Simulation summary

## the reaction dmap* → CH3N(CH3)CH2C(CH3)O* + H* on Ni/Si-terminated NiSi(111), dmap: 1-dimethylamino-2-propoxide
RPBE//rev-vdW-DF2 results
activation energy from the adsorbed reactant: 1.61 eV

## gaseous NbCl5(AsH3), name: (arsine)pentachloroniobium
ωB97X-D3(BJ) results
largest chlorine–niobium–chlorine bond angle: 161 deg